r2SCAN meta-GGA predicts that an O atom (bonded to 3 In and 1 Zn; 3.39 Å from the defect) at interstitial H (charge -1; as a hydroxyl; nearest metals In at 2.5 Å, In at 2.5 Å, In at 2.6 Å, Zn at 2.9 Å and Ga at 3.1 Å) in amorphous InGaZnO4 (a-InGaZnO4) (remark: such values missed their lab check; a learned potential made the glass; metals trap two of the electrons, and in HSE06 such forms are almost never as stable as charge +1; includes a lasting rearrangement of the glass) has a quadrupole coupling C_Q of ¹⁷O of 4.51 MHz and a field-gradient asymmetry η of 0.35.